{"formula": "Pd6Sn2Si", "case": "(10-10) film, slab thickness of about 12 Å, indexed in the ordered cell, Pd atoms nearest the surface replaced with Ni", "xc": "r2SCAN", "WF [eV]": 4.62}
{"formula": "hexagonal TiPdAl(10-10) surface", "sg": "P63/mmc", "case": "15.4 Å slab", "xc": "r²SCAN+SOC", "WF [eV]": 4.88}
{"formula": "orthorhombic YScGe2(010) surface", "sg": "Pmc21", "case": "11.1 Å slab", "xc": "PBEsol", "WF [eV]": 3.50}
{"formula": "ScZr2Co", "sg": "Pnma", "case": "(110) surface, 7.6 Å film", "xc": "PBEsol", "WF [eV]": 3.90}
{"formula": "CaMgP", "sg": "I4/mmm", "case": "(100) surface, 6.1 Å film", "xc": "r²SCAN+D4", "WF [eV]": 3.37}
{"formula": "TaPtSe2Te2", "sg": "Pm", "case": "sheet, 1 layer", "xc": "rev-vdW-DF2", "remark": "doubtful", "WF [eV]": 4.56}
{"formula": "tetragonal SrCaAg2(110) surface", "sg": "P4/mmm", "case": "8.0 Å slab", "xc": "r2SCAN", "WF [eV]": 2.72}
{"formula": "monoclinic Co4PtNi8(110) surface", "sg": "C2/m", "case": "9.6 Å slab", "xc": "PBEsol", "WF [eV]": 4.66}
{"formula": "Ti3Co5Al2", "sg": "P4/mmm", "case": "(101) surface, 11.4 Å film", "xc": "PBEsol", "WF [eV]": 3.93}
{"formula": "WRu5", "case": "(10-10) film, ~8 Å slab cut parallel to {11-20} of the hexagonal parent structure, with Co occupying the outermost Ru sites", "xc": "PBEsol", "WF [eV]": 4.78}
{"formula": "KAgF5", "case": "(100) film, about 13 Å thick (on the ordered crystal's own axes), with Cl for the outermost F", "xc": "HISS", "WF [eV]": 9.04}
{"formula": "monoclinic Rb3As2(110) surface", "sg": "C2/c", "case": "12.6 Å slab", "xc": "r2SCAN", "WF [eV]": 1.90}
{"formula": "tetragonal YAg8(110) surface", "sg": "I4/mmm", "case": "12.4 Å slab", "xc": "r²SCAN+D3(BJ)", "WF [eV]": 4.06}
{"formula": "tetragonal Sr2Pt4Si3(100) surface", "sg": "I-4m2", "case": "8.3 Å slab", "xc": "r2SCAN", "WF [eV]": 3.83}
{"formula": "HfCoGe", "sg": "Pnma", "case": "(001) surface, 3.6 Å film", "xc": "r2SCAN", "WF [eV]": 3.70}
{"formula": "hexagonal AuCu5(10-10) surface", "sg": "P-62m", "case": "15.6 Å slab", "xc": "HSEsol", "WF [eV]": 4.39}
{"formula": "orthorhombic Zr3Ir2NiZnAl2(010) surface", "sg": "Amm2", "case": "18.3 Å slab", "xc": "PBEsol", "WF [eV]": 4.10}
{"formula": "1T-TaTe2", "sg": "P-3m1", "case": "sheet, 1 monolayer", "xc": "r²SCAN+D3(BJ)", "WF [eV]": 4.47}
{"formula": "tetragonal LaNi4Ge2(101) surface", "sg": "I4/mcm", "case": "10.5 Å slab", "xc": "r2SCAN", "WF [eV]": 3.55}
{"formula": "tetragonal Sc4FeZn3(110) surface", "sg": "P4/mmm", "case": "9.1 Å slab", "xc": "HSE06", "WF [eV]": 3.78}
{"formula": "monoclinic Ta2PtPd4(100) surface", "sg": "C2/m", "case": "4.4 Å slab", "xc": "LDA", "WF [eV]": 4.60}
{"formula": "orthorhombic NbCoP(010) surface", "sg": "Pnma", "case": "5.4 Å slab", "xc": "r2SCAN", "WF [eV]": 4.42}
{"formula": "K2AlF6", "case": "(10-10) film, ca. 10 Å thick, in the ordered crystal's own setting", "xc": "LDA", "WF [eV]": 7.88}
{"formula": "rhombohedral RuCuZn2(10-10) surface", "sg": "R-3m", "case": "7.7 Å slab", "xc": "HSEsol", "WF [eV]": 4.45}
{"formula": "CaPdMnGe2", "sg": "I-4m2", "case": "(100) surface, 8.3 Å film", "xc": "r2SCAN", "WF [eV]": 4.04}
{"formula": "monoclinic WVS4", "sg": "Cm", "case": "sheet, 1 monolayer", "xc": "LDA", "WF [eV]": 6.12}
{"formula": "Y2CuGa", "case": "(110) film, about 7 Å thick, with Al for the outermost Ga", "xc": "PBEsol", "WF [eV]": 3.77}
{"formula": "La3P2S", "sg": "P-3m1", "case": "(11-20) surface, 8.4 Å film", "xc": "TM", "WF [eV]": 2.76}
{"formula": "ZrIrCuAl", "sg": "F-43m", "case": "(110) surface, 4.4 Å film", "xc": "HSE06", "WF [eV]": 3.77}
{"formula": "trigonal Nb3TiC2Ge2(11-20) surface", "sg": "P3m1", "case": "4.7 Å slab", "xc": "PBEsol", "WF [eV]": 3.85}
{"formula": "L12 TmAl3(111) surface", "case": "7.2 Å slab", "xc": "r2SCAN", "remark": "doubtful: the cell isn't fully relaxed", "WF [eV]": 3.88}
{"formula": "hexagonal NbCu2(11-20) surface", "sg": "P6/mmm", "case": "8.5 Å slab", "xc": "r²SCAN+SOC", "WF [eV]": 4.78}